{"formula": "bond-breaking step CH3CH(CH3)OH* → CH3CH(CH3)O* + hydrogen adatom on iridium (111) with a preadsorbed CH2CHCH2 density of 2.9 nm⁻²", "case": "slab cell with a surface area of 1.03 nm²", "xc": "rev-vdW-DF2", "O–H distance in the transition state, breaking bond [Å]": 1.43, "imaginary frequency of the transition state (magnitude, rigid slab) [cm^-1]": 921, "total net Bader charge of the adsorbed species in the TS geometry [e]": -0.23, "ZPE difference between transition state and initial state [eV]": -0.20}